Crystal & Space group & Case & Functional & Result & experimental value \\
\hline
Ca$_3$AlSb$_3$ & Pnma & - & r2SCAN+rVV10 with independent particles and HSE06's gap & polarization anisotropy of the absorption onset 0.43 eV; ε$_∞$ (IPA) 10.45; maximum theoretical power conversion efficiency (PCE) of a solar absorber layer 500 nm thick 14.8 %; α(589 nm) 8.35 per μm & - \\
tetragonal ZrO$_2$ & - & gap: own, wavelength: 589, thickness: 500 & r2SCAN+rVV10 with independent particles and r2SCAN+rVV10's gap & polarization anisotropy of the absorption onset 0.38 eV; α(589 nm) 0.00 per μm; maximum theoretical power conversion efficiency (PCE) of a solar absorber layer 500 nm thick 0.0 %; ε$_∞$ (IPA) 5.12; ν$_d$ 29.0 & electronic permittivity 4.9 (tetragonal, average over directions) \\